Computed values

| formula | case | method | length of the F-Ti bond anchoring it to the surface prior to recoil [Å] | initial Bader charge of the F recoil atom [e] | mean Bader charge ⟨q_Ti⟩ of its bonding partners before the recoil [e] |
|---|---|---|---|---|---|
| TiN (100) (bare starting surface, added fluorine coverage 11.2 nm⁻²) | recoil ejection of F from the surface, fluorine at the very top of the slab, attached through 1 F–Ti bond, recoiling perpendicularly outward, 0 K, 0.71 nm² cell | DFT (r2SCAN) | 1.75 | -0.56 | 2.04 |